Calculated properties

When FeNi3Zr8 in P422 is calculated with r²SCAN, the formation energy is -0.22 eV/atom.
We ran LAK on BiCaF8Sb in Cm (remark: doubtful: it includes the strain energy of another functional's geometry) and found that its formation energy is -3.12 eV/atom.
When NNi6Zn2 in P4/mmm is calculated with PBEsol, the formation energy is -0.18 eV/atom.
We ran LDA on BaBiCaF in P4/nmm and found that its formation energy is -2.21 eV/atom.
We ran optB88-vdW on V5Cu in Cmmm and found that its formation energy is 0.08 eV/atom.
We ran HSE06 on GeMn2Pt in P4/mmm and found that its formation energy is -0.44 eV/atom.
We ran HSE06 on HfRh2Cu in P4/mmm and found that its formation energy is -0.80 eV/atom.
When Ag2Br6PbSn in Cm is calculated with PBEsol, the formation energy is -0.71 eV/atom.
We ran PET-OMAD-S (machine-learned potential) on TiTa2WN4 in P3m1 and found that its formation energy is -1.24 eV/atom.
When CaMg2NP in P4/mmm is calculated with PBEsol, the formation energy is -0.89 eV/atom.
We ran r²SCAN+SOC on GaN6Sc2Y3 in C2/m (remark: doubtful: it includes the strain energy of another functional's geometry) and found that its formation energy is -1.63 eV/atom.
When BaGe2Mg2 in I4/mmm is calculated with HSE06, the formation energy is -0.53 eV/atom.
We ran HSE06 on Ge2Te2TiZr in P4mm and found that its formation energy is -0.77 eV/atom.
Experimentally, SrHfO3 (monoclinic) has a formation enthalpy of -1827 kJ/mol. When strontium hafnate in R-3 is calculated with LDA (remark: doubtful: it includes the strain energy of another functional's geometry), the formation energy is -3.72 eV/atom.
When Lu2P4ScZr in P2/m is calculated with rev-vdW-DF2 (remark: doubtful: it includes the strain energy of another functional's geometry), the formation energy is -1.57 eV/atom.
We ran LDA on CaCl6Li2Mg in R3 and found that its formation energy is -2.21 eV/atom.